First-principles data

Task: estimate the r²SCAN+rVV10 result for ordered In0.5Ga1.5O3 (space group No. 2).
Answer: E_form -2.08 eV/atom

Q: What does r²SCAN+rVV10 give for TaIn31Sn16S16 (space group No. 1)?
A: The E_form is -0.25 eV/atom.

Q: What does r2SCAN give for Gd2In (space group No. 194)?
A: The E_form is -0.48 eV/atom.

Task: estimate the r²SCAN+rVV10 result for BaAg2Te2 (space group No. 62).
Answer: E_form -0.92 eV/atom

Q: What does r²SCAN+U+rVV10 give for Na2Ni3O5 (space group No. 2)?
A: The E_form is -1.29 eV/atom.

Task: estimate the PBEsol result for Pd7Se2 (space group No. 14).
Answer: E_form -0.18 eV/atom

Task: estimate the B3LYP result for Pb7ZnZr8O24 (space group No. 1).
Answer: E_form -2.70 eV/atom

Q: What does r2SCAN give for cubic trilithium antimonide?
A: The E_form is -0.73 eV/atom.

Q: What does r2SCAN give for MgCo7Si16 (space group No. 225)?
A: The E_form is -0.25 eV/atom.

Q: What does r2SCAN give for Ca2BiCrO6 (space group No. 36)?
A: The E_form is -2.44 eV/atom.

Task: estimate the r2SCAN result for La3Co2B2N3 (space group No. 139).
Answer: E_form -1.08 eV/atom

Q: What does r2SCAN give for RbPbAsO4 (space group No. 11)?
A: The E_form is -1.62 eV/atom.

Q: What does r2SCAN give for SrPtIn (space group No. 62)?
A: The E_form is -0.89 eV/atom.

Task: estimate the HSE06 result for P2Te2O9 (space group No. 9).
Answer: E_form -1.66 eV/atom
Experimentally, P2Te2O9 (Cc) has a formation enthalpy of -2264.4 kJ/mol (298 K).

Task: estimate the r²SCANh result for Na2PdSe2 (space group No. 36).
Answer: E_form -1.00 eV/atom

Q: What does HSE06 give for BaCdAl4O8 (space group Imm2)?
A: The E_form is -2.85 eV/atom.

Task: estimate the r²SCANh result for Ca7AgPd8Te8O48 (space group P-1).
Answer: E_form -1.38 eV/atom

Task: estimate the r2SCAN result for TaRhGe (space group No. 62).
Answer: E_form -0.59 eV/atom

Q: What does r2SCAN give for scheelite-type praseodymium orthoarsenate?
A: The E_form is -2.56 eV/atom.

Q: What does r2SCAN give for Zr2NTe (space group P63/mmc)?
A: The E_form is -1.32 eV/atom.

Q: What does r2SCAN give for U2Au3Ga (space group No. 15)?
A: The E_form is -0.50 eV/atom.

Q: What does r²SCAN+rVV10 give for NbMoSe4 (space group No. 187)?
A: The E_form is -0.86 eV/atom.

Q: What does vdW-DF3-opt2 give for In3Se4 (space group No. 164)?
A: The E_form is -0.43 eV/atom.

Task: estimate the r²SCANh result for Zn11BeW12O48 (space group No. 5).
Answer: E_form -2.14 eV/atom